O_i in a-In-Zn-O (In:Zn = 5:1) (peroxide configuration when the defect charge is 0, one O coordinated to In at 2.13 and 2.21 Å, the other to In at 2.14, 2.33 and 2.63 Å) was studied in DD-PBE0 (remark: a learned potential made the glass; not checked against measurements, and a related check on crystals missed; a single hole may be bound too weakly; one site in one model), where its (0/−) level's depth below the conduction band minimum equals 0.15 eV, its (−/2−) level's depth below the conduction band minimum equals 1.15 eV, its (0/−) level relative to the valence band maximum equals 2.24 eV and its (−/2−) level relative to the valence band maximum equals 1.24 eV. two H trapped at one O vacancy in amorphous In–Ga–Zn–O with an In:Ga:Zn cation ratio of 2:1:3 (mean across sites) was studied in HSE06 (remark: a learned potential made the glass; not checked against measurements; the RPA puts such levels lower in energy), where its (2+/0) level's depth below the conduction band minimum equals -0.74 eV and its EC − ε(+2/0) after any downhill hop in each charge state equals -0.71 eV.